Simulation summary

Crystal & Symmetry & System & Theory & Volume [Å³ per atom] \\
\hline
CsAcSeTe & R3m & -1.6% uniaxial strain along [0001] & r2SCAN+D3(BJ)-ATM & 42 \\